Simulation summary

According to transition-state theory on rev-vdW-DF2//r²SCAN+rVV10, the reaction O-[C3H9Si]* + MoOF4 → O-MoOF3* + [C3H9Si]F at a full inhibitor layer of (dimethylamino)trimethylsilane (bound by SiMe3(NMe2) + H* → SiC3H9* + C2H7N; 2.7 per nm²) on non-crystalline Al2O3 with 7.2 surface OH groups per square nanometer (cell footprint 1.11 nm², gas pressure set to 10 Pa) (remark: not checked against measurements; an unconfirmed saddle; one patch of a glass that a learned potential made; the slab has a lower form; with estimated vibrations) has a log10 of the net rate per site in s⁻¹ at 250 °C, for this reaction in the absence of competing ones of -6.4, a log10 of the net rate per site in s⁻¹ at 400 °C, for this reaction in the absence of competing ones of -5.3 and a log10 of the net rate per site in s⁻¹ at 550 °C, for this reaction in the absence of competing ones of -4.5.
According to r²SCAN+rVV10, wurtzite GaN with Yb on 8.33% of the cation sites (stress-free, one quasi-random Ga44Yb4N48 cell) has an average Born dynamical charge of Ga transverse to the c axis of 2.65 e, a mean c-axis Born effective charge of Ga of 2.78 e, an average Born dynamical charge of Yb transverse to the c axis of 2.91 e, a mean c-axis Born effective charge of Yb of 3.24 e, an average Born dynamical charge of N transverse to the c axis of -2.67 e and a mean c-axis Born effective charge of N of -2.82 e.
According to rev-vdW-DF2//r²SCAN+rVV10, the reaction [O]* + Mo(CO)6 → [O]Mo(CO)5* + CO at a full inhibitor layer of CF3COOH (bound by CF3COOH → C2OF3* + O* + ½ H2; 3.9 per nm²) on bare Mo(110) (1.54 nm² cell) (remark: not checked against measurements) has an apparent barrier (transition state vs. separated reactants) of 1.81 eV, an activation barrier relative to the adsorbed state of 2.28 eV, a ΔE, separated reactants → adsorbed products of 1.02 eV and a ΔE_rxn (separated reactants → separated products) of 1.10 eV.
According to harmonic transition-state theory on rev-vdW-DF2, the reaction CNH* → NH* + C* on Ni-terminated δ-Ni2Si(100) (axes b < a < c) (remark: this method missed its lab check on barriers) has a log10(k_1/s⁻¹), forward step, T = 200 °C of -6.4, a log10(k_1/s⁻¹), forward step, T = 300 °C of -3.1, a log10(k_1/s⁻¹), forward step, T = 400 °C of -0.7 and a log10 of the reverse rate coefficient in s⁻¹ per surface site at 300 °C, for unit coverages of the reacting species of 4.3.